Simulation summary

As6BiPRu4 (Cm) was studied in LAK (remark: doubtful: it includes the strain energy of another functional's geometry), where its mixing enthalpy with respect to Pm Ru2As3P and Pm Ru2As3Bi equals 14.62 meV/atom.